Simulation summary

According to r2SCAN meta-GGA, the (001) surface of La4Al2O9 [P21/c] has a surface energy of 1.10 J/m2. According to r2SCAN meta-GGA, Ba3AgBi4O12 [I4/mmm] has a density of 8.12 g/cm³, an energy above competing phases of 33 meV/atom, a cohesive energy of 4.26 eV/atom and a states at Fermi level of 0.15 per eV per atom. At the r2SCAN meta-GGA level, beta1-NiZn [P4/mmm] shows a density of 8.90 g/cm³, an energy above competing phases of -51 meV/atom, a cohesive energy of 3.29 eV/atom and a states at Fermi level of 0.27 per eV per atom. According to r²SCAN with independent particles and HSE06's gap, where absorption reaches 1 per μm, YNbO3 [Pca21] has a photon energy at which absorption reaches 1 per μm of 2.25 eV. According to r2SCAN meta-GGA, LuTa7O19 [P-6c2] has a density of 8.75 g/cm³, an energy above competing phases of 5 meV/atom and a cohesive energy of 7.40 eV/atom. According to r2SCAN meta-GGA, ZnAs2 [Pna21] has a net magnetic moment of 0.00 μB/atom. At the r2SCAN meta-GGA level, BaSn2Bi2 [R-3m] shows a formation energy of -0.40 eV/atom. At the HSE06 hybrid DFT level, K2Na2BeP2 [C2/m] (temperature: 300) shows a lattice thermal conductivity along c at 300 K by the Boltzmann equation in HSE06 of 1.75 W/(m K). According to r2SCAN meta-GGA, thortveitite-type Sc2Ge2O7 [C2/m] has a bulk modulus of 155 GPa. At the Boltzmann equation in r²SCAN+rVV10 level, ZnCoS2 [P-4m2] shows a share of the lattice thermal conductivity that is tunnelling between modes at 300 K by the Boltzmann equation in r2SCAN of 0.66 % and a mean width of the phonons, as a share of their frequency, at 300 K by the Boltzmann equation in r2SCAN of 1.10 %. At the r2SCAN meta-GGA level, Ti5GeN4 [P63/mmc] shows a volume of 10.8 Å³/atom. At the r2SCAN meta-GGA level, Mo2P [P-62m] shows a formation energy of -0.30 eV/atom. At the HSE06 hybrid DFT level, GeSe [Pmc21] (carriers: electrons) shows an electron mass in HSE06, in the lightest direction of 0.13 mₑ, an electron mass in HSE06, in the heaviest direction of 27.33 mₑ, an assured density-of-states mass of the electrons in HSE06 of 0.39 mₑ, a complexity factor of the electrons in HSE06 of 2.6, an assured complexity factor of the electrons in HSE06 of 2.6 and a least vertical distance from the electrons' band to the next, near its edge, in HSE06 of 0.25 eV. According to r2SCAN meta-GGA, Tl2Ta3NbO11 [C2221] has a density of 9.28 g/cm³, an energy above competing phases of 32 meV/atom and a cohesive energy of 6.53 eV/atom. According to r²SCAN+rVV10, InSn2Br5 [I4/mcm] has a shear modulus of 11 GPa and a Young's modulus of 26 GPa. According to r²SCAN+rVV10, GaAsHCl [P3m1] has a volume of 21.3 Å³/atom. At the r²SCAN+rVV10 level, MgHf3S6 [R-3] shows a net magnetic moment of 0.00 μB/atom. At the r²SCAN with independent particles and r²SCANh's gap, at long wavelengths level, Bi2Ti2O7 [P31] (gap: own, wavelength: 589, thickness: 500) shows a long-wave refractive index by independent particles of 2.44 and a long-wave birefringence by independent particles of 0.003. At the r2SCAN meta-GGA level, AuScO2 [R-3m] (temperature: 300) shows a lattice thermal conductivity along c at 300 K by the Boltzmann equation in r2SCAN of 21.97 W/(m K). According to r²SCAN+rVV10, ZnSiAs2 [Pmc21] has a volume of 21.2 Å³/atom. At the r²SCAN's bands fitted to HSE06's (with spin-orbit coupling) level, CuAgAsP3 [P21] (temperature: 600, bands: hse06, carriers: holes, doping: 19) shows a band gap of the bands used, in HSE06 with spin-orbit coupling of 1.28 eV. According to r²SCAN+U, CaMn4O5 [I-4] has a largest atomic moment of 3.98 μB, a magnetisation of 0.00 T and a lead of parallel spins over the best other order of -139 meV per magnetic atom. At the r²SCAN+U level, Ra2U2O7 [Imma] shows a shear modulus of 52 GPa and a Young's modulus of 134 GPa. At the r2SCAN meta-GGA level, ZrTi4N4 [I4/m] shows a density of 5.65 g/cm³, an energy above competing phases of 46 meV/atom, a cohesive energy of 6.61 eV/atom and a states at Fermi level of 0.48 per eV per atom. According to r²SCAN+rVV10, Sc3HfRh4SbTe3 [P-42m] has a density of 8.33 g/cm³, an energy above competing phases of 17 meV/atom and a cohesive energy of 5.54 eV/atom. According to r²SCAN+rVV10, (NOF2)(BF4) [P1] has a density of 2.49 g/cm³, an energy above competing phases of 53 meV/atom and a cohesive energy of 3.82 eV/atom. According to r2SCAN meta-GGA, ScAl5N4 [P3m1] has a volume of 12.6 Å³/atom. At the r2SCAN meta-GGA level, a (001) slab of Hf2Zr2CuAu [Cmmm] shows a surface energy of 1.97 J/m2. At the Boltzmann equation in the hybrid HSE06 level, CaTi2O4 [Cmcm] (remark: without scattering by spins) shows a ratio of the best direction's lattice thermal conductivity to the worst's at 300 K by the Boltzmann equation in HSE06 of 1.27, a lattice thermal conductivity in its worst direction at 300 K by the Boltzmann equation in HSE06 of 10.62 W/(m K) and a mean lattice thermal conductivity in HSE06 at 300 K of 11.7 W/(m K). At the r²SCAN+rVV10 level, CdSiAs2 [P-4m2] shows a formation energy of -0.09 eV/atom. In the lab, CdSiAs2 (I-42d) shows a formation enthalpy of -74.5 kJ/mol. According to r2SCAN meta-GGA, LiTl2CoF6 [Fm-3m] (remark: the magnetic order is undecided) has a largest atomic moment of 3.09 μB, a magnetisation of 0.34 T and a lead of parallel spins over the best other order of -3 meV per magnetic atom. At the HSE06 hybrid DFT level, Na2BaS2 [P-3m1] shows a calculated band gap of 4.00 eV.